{"compound": "GaB3P3Sb", "space_group": "Cm", "method": "GGA-PBEsol", "G_Hill [GPa]": 96.57, "Young's modulus (Voigt–Reuss–Hill average) [GPa]": 229.6, "Poisson's ratio from the Hill-averaged bulk and shear moduli": 0.189, "hardness (Vickers, empirical estimate) [GPa]": 14.58, "isotropic aggregate VP [km s⁻¹]": 7.573, "transverse sound velocity vt of the polycrystalline aggregate [km s⁻¹]": 4.690}
{"compound": "CdPbC4N4S4", "space_group": "C2", "method": "SevenNet-l3i5 (machine-learned potential)", "G_Hill [GPa]": 2.76, "Young's modulus (Voigt–Reuss–Hill average) [GPa]": 7.12, "Poisson's ratio from the Hill-averaged bulk and shear moduli": 0.290, "isotropic aggregate VP [km s⁻¹]": 1.802, "transverse sound velocity vt of the polycrystalline aggregate [km s⁻¹]": 0.981, "ΘD (elastic) [K]": 114.8}
{"compound": "NbTa2Mo5", "space_group": "I4/mmm, No. 139", "method": "PET-OMAD-S (machine-learned potential)", "G_Hill [GPa]": 71.29, "Young's modulus (Voigt–Reuss–Hill average) [GPa]": 193.5, "elastic stiffness c11 [GPa]": 364.1, "elastic stiffness c12 [GPa]": 155.8, "elastic stiffness c13 [GPa]": 155.6, "elastic stiffness c33 [GPa]": 366.7}
{"compound": "ordered Sn0.5Si0.25Ge0.25", "space_group": "Imm2, No. 44", "method": "PET-MAD-S 1.6 (machine-learned potential)", "G_Hill [GPa]": 30.24, "Young's modulus (Voigt–Reuss–Hill average) [GPa]": 76.37, "highest phonon frequency at q = 0 for the cell used in the calculation [cm^-1]": 358.6, "ΔE_mix vs. P-6m2 SnGe and P-6m2 SnSi [meV/atom]": 3.543, "Poisson's ratio from the Hill-averaged bulk and shear moduli": 0.263, "hardness (Vickers, empirical estimate) [GPa]": 4.567}
{"compound": "ordered Mg0.5Zn1.5Ag", "space_group": "P6/mmm, No. 191", "method": "PET-OMAD-S (machine-learned potential)", "G_Hill [GPa]": 37.97, "Young's modulus (Voigt–Reuss–Hill average) [GPa]": 99.15, "elastic stiffness c11 [GPa]": 131.9, "elastic stiffness c12 [GPa]": 60.55, "elastic stiffness c13 [GPa]": 51.87, "elastic stiffness c33 [GPa]": 175.8}
{"compound": "Ta2NbV3Mn6", "space_group": "Cmmm, No. 65", "method": "MACE-MPA-0 (machine-learned potential)", "G_Hill [GPa]": 86.90, "Young's modulus (Voigt–Reuss–Hill average) [GPa]": 232.7, "highest phonon frequency at q = 0 for the cell used in the calculation [cm^-1]": 281.6, "ΔE_mix vs. P4/mmm NbVMn2 and P4/mmm TaVMn2 [meV/atom]": -0.951, "Poisson's ratio from the Hill-averaged bulk and shear moduli": 0.339, "isotropic aggregate VP [km s⁻¹]": 6.025}
{"compound": "LiSr2AgO4", "space_group": "P4/mmm, No. 123", "method": "GGA-PBEsol", "G_Hill [GPa]": 51.24, "Young's modulus (Voigt–Reuss–Hill average) [GPa]": 130.4, "elastic stiffness c11 [GPa]": 237.0, "elastic stiffness c12 [GPa]": 50.72, "elastic stiffness c13 [GPa]": 33.17}
{"compound": "VRh", "space_group": "Cmmm, No. 65", "method": "PET-OMAD-S (machine-learned potential)", "G_Hill [GPa]": 91.43, "Young's modulus (Voigt–Reuss–Hill average) [GPa]": 243.4, "Poisson's ratio from the Hill-averaged bulk and shear moduli": 0.331, "isotropic aggregate VP [km s⁻¹]": 6.099, "transverse sound velocity vt of the polycrystalline aggregate [km s⁻¹]": 3.066, "ΘD (elastic) [K]": 433.9}
{"compound": "Ti5AlMo3Ni3", "space_group": "Cmm2, No. 35", "method": "MACE-MPA-0 (machine-learned potential)", "G_Hill [GPa]": 45.28, "Young's modulus (Voigt–Reuss–Hill average) [GPa]": 123.1, "highest phonon frequency at q = 0 for the cell used in the calculation [cm^-1]": 273.0, "Poisson's ratio from the Hill-averaged bulk and shear moduli": 0.359, "isotropic aggregate VP [km s⁻¹]": 5.455, "transverse sound velocity vt of the polycrystalline aggregate [km s⁻¹]": 2.555}
{"compound": "ordered Ba2MgSb1.5As0.5", "space_group": "Cm, No. 8", "method": "GGA-PBEsol", "G_Hill [GPa]": 19.00, "Young's modulus (Voigt–Reuss–Hill average) [GPa]": 47.97, "Poisson's ratio from the Hill-averaged bulk and shear moduli": 0.262, "isotropic aggregate VP [km s⁻¹]": 3.497, "transverse sound velocity vt of the polycrystalline aggregate [km s⁻¹]": 1.985}
{"compound": "CsZnBiF6", "space_group": "P312, No. 149", "method": "GGA-PBEsol", "G_Hill [GPa]": 7.93, "Young's modulus (Voigt–Reuss–Hill average) [GPa]": 21.62, "elastic stiffness c11 [GPa]": 50.31, "elastic stiffness c12 [GPa]": 36.87, "elastic stiffness c13 [GPa]": 16.35}
{"compound": "Cd3Hg3S2Se4", "space_group": "P3m1, No. 156", "method": "GGA-PBEsol", "G_Hill [GPa]": 14.74, "Young's modulus (Voigt–Reuss–Hill average) [GPa]": 40.53, "elastic stiffness c11 [GPa]": 74.64, "elastic stiffness c12 [GPa]": 46.98, "elastic stiffness c13 [GPa]": 39.24, "elastic stiffness c33 [GPa]": 85.26}
{"compound": "BaMgAl3", "space_group": "I-4m2, No. 119", "method": "SevenNet-l3i5 (machine-learned potential)", "G_Hill [GPa]": 16.80, "Young's modulus (Voigt–Reuss–Hill average) [GPa]": 44.40, "elastic stiffness c11 [GPa]": 62.02, "elastic stiffness c12 [GPa]": 22.31, "elastic stiffness c13 [GPa]": 34.49, "elastic stiffness c33 [GPa]": 72.52}
{"compound": "Ta2W2CN3", "space_group": "Pmm2", "method": "MACE-MPA-0 (machine-learned potential)", "G_Hill [GPa]": 141.0, "Young's modulus (Voigt–Reuss–Hill average) [GPa]": 376.7, "Poisson's ratio from the Hill-averaged bulk and shear moduli": 0.336, "isotropic aggregate VP [km s⁻¹]": 6.080, "transverse sound velocity vt of the polycrystalline aggregate [km s⁻¹]": 3.022, "ΘD (elastic) [K]": 460.6}
{"compound": "TiAu2In", "space_group": "Fm-3m", "method": "PET-OMAD-S (machine-learned potential)", "G_Hill [GPa]": 22.95, "Young's modulus (Voigt–Reuss–Hill average) [GPa]": 65.12, "elastic stiffness c11 [GPa]": 139.7, "elastic stiffness c12 [GPa]": 130.1, "elastic stiffness c44 [GPa]": 55.68, "Poisson's ratio from the Hill-averaged bulk and shear moduli": 0.419}
{"compound": "CuGaC4PN3", "space_group": "R3m, No. 160", "method": "GGA-PBEsol", "G_Hill [GPa]": 3.69, "Young's modulus (Voigt–Reuss–Hill average) [GPa]": 10.80, "highest phonon frequency at q = 0 for the cell used in the calculation [cm^-1]": 2263, "Poisson's ratio from the Hill-averaged bulk and shear moduli": 0.464, "isotropic aggregate VP [km s⁻¹]": 5.288, "transverse sound velocity vt of the polycrystalline aggregate [km s⁻¹]": 1.369}
{"compound": "ordered Cs1.5Rb1.5Au2I", "space_group": "C2/m, No. 12", "method": "MACE-MPA-0 (machine-learned potential)", "G_Hill [GPa]": 4.95, "Young's modulus (Voigt–Reuss–Hill average) [GPa]": 12.62, "highest phonon frequency at q = 0 for the cell used in the calculation [cm^-1]": 88.59, "ΔE_mix vs. Immm Cs3Au2I and Immm Rb3Au2I [meV/atom]": 2.809, "Poisson's ratio from the Hill-averaged bulk and shear moduli": 0.274, "isotropic aggregate VP [km s⁻¹]": 1.823}
{"compound": "Rh2IrAl3", "space_group": "P4/mmm, No. 123", "method": "PET-OMAD-S (machine-learned potential)", "G_Hill [GPa]": 104.5, "Young's modulus (Voigt–Reuss–Hill average) [GPa]": 267.5, "elastic stiffness c11 [GPa]": 319.2, "elastic stiffness c12 [GPa]": 144.0, "elastic stiffness c13 [GPa]": 145.1, "elastic stiffness c33 [GPa]": 313.1}
{"compound": "ScAuIn", "space_group": "F-43m", "method": "PET-OMAD-S (machine-learned potential)", "G_Hill [GPa]": 25.88, "Young's modulus (Voigt–Reuss–Hill average) [GPa]": 70.77, "elastic stiffness c11 [GPa]": 130.5, "elastic stiffness c12 [GPa]": 67.76, "elastic stiffness c44 [GPa]": 22.76, "Poisson's ratio from the Hill-averaged bulk and shear moduli": 0.367}
{"compound": "strontium metatantalate", "space_group": "P-31m, No. 162", "method": "PET-OMAD-S (machine-learned potential)", "G_Hill [GPa]": 42.72, "Young's modulus (Voigt–Reuss–Hill average) [GPa]": 111.9, "elastic stiffness c11 [GPa]": 233.7, "elastic stiffness c12 [GPa]": 123.5, "elastic stiffness c13 [GPa]": 53.43, "elastic stiffness c33 [GPa]": 92.29}
{"compound": "SrCa4CdTe6", "space_group": "C2/m", "method": "PET-OMAD-S (machine-learned potential)", "G_Hill [GPa]": 23.04, "Young's modulus (Voigt–Reuss–Hill average) [GPa]": 58.61, "Poisson's ratio from the Hill-averaged bulk and shear moduli": 0.272, "isotropic aggregate VP [km s⁻¹]": 3.844, "transverse sound velocity vt of the polycrystalline aggregate [km s⁻¹]": 2.151, "ΘD (elastic) [K]": 226.2}
{"compound": "AgCuCdSnS4", "space_group": "I-4", "method": "PET-MAD-S 1.6+D3(BJ) (machine-learned potential)", "G_Hill [GPa]": 16.10, "Young's modulus (Voigt–Reuss–Hill average) [GPa]": 44.59, "elastic stiffness c11 [GPa]": 77.71, "elastic stiffness c12 [GPa]": 62.20, "elastic stiffness c13 [GPa]": 57.49, "elastic stiffness c33 [GPa]": 72.40}
{"compound": "ordered Hf0.5Ti0.5NbGe", "space_group": "I4mm, No. 107", "method": "PET-MAD-S 1.6 (machine-learned potential)", "G_Hill [GPa]": 36.91, "Young's modulus (Voigt–Reuss–Hill average) [GPa]": 101.5, "elastic stiffness c11 [GPa]": 163.2, "elastic stiffness c12 [GPa]": 161.3, "elastic stiffness c13 [GPa]": 70.41, "elastic stiffness c33 [GPa]": 295.9}
{"compound": "AgNbO3", "space_group": "R-3c", "method": "GGA-PBEsol", "G_Hill [GPa]": 64.82, "Young's modulus (Voigt–Reuss–Hill average) [GPa]": 174.8, "elastic stiffness c11 [GPa]": 294.6, "elastic stiffness c12 [GPa]": 131.8, "elastic stiffness c13 [GPa]": 155.3}